According to TASK, SnGeSTe [Cm] has a directionally averaged hole effective mass (harmonic mean) of 0.058 m_0.